Calculated properties

hybrid DFT (HSE06) gives a Ni-on-Al substitution (Ni_Al) in AlN (charge -1, spin 1, about Cs symmetry, nucleus: Al with 4 N at 1.84 to 1.91 Å, 3.09 Å from the atom with the most spin, mean of 2 alike) a ²⁷Al quadrupolar coupling constant of -4.55 MHz, a quadrupole asymmetry parameter of 0.40, an integrated spin magnetization in the atom's Voronoi volume of 0.003 electrons, a local s-channel spin population (PAW-sphere projection) of 0.001 electrons, an integrated p spin density inside the atomic PAW sphere of 0.001 electrons and a d contribution to the site's PAW-sphere spin magnetisation of 0.001 electrons.